Computed values

Compound & Space group & Theory & Remark & Long-time d-shell moment in the paramagnet (maximum over sites) [Bohr magnetons] & Maximum short-time (τ = 0) d-shell moment [Bohr magnetons] \\
\hline
Ti$_2$CrCN$_2$ & I4mm & PBEsol+DMFT & not the ground state & 2.404 & 2.807 \\